Computed values

Q: What does PET-OMAD-S (machine-learned potential) give for ordered In₀.₈₇₅Ga₀.₁₂₅N (space group P3m1)?
A: The heat of formation is -0.1 eV per atom.

Task: estimate the r2SCAN result for MnNbSn₂ (space group P2₁) (remark: doubtful: it includes the strain energy of another functional's geometry).
Answer: heat of formation 0.0 eV per atom